{"compound": "LiLuOF2", "space_group": "P21/c", "method": "r²SCAN", "E_form [eV/atom]": -3.73}
{"compound": "RbPd2Ge2", "space_group": "I4/mmm", "method": "r²SCAN", "E_form [eV/atom]": -0.36}
{"compound": "Ti5CuSn3", "space_group": "P63/mcm", "method": "GGA-PBE", "E_form [eV/atom]": -0.35}
{"compound": "Na2ZrS3", "space_group": "C2/m", "method": "rev-vdW-DF2", "E_form [eV/atom]": -1.55}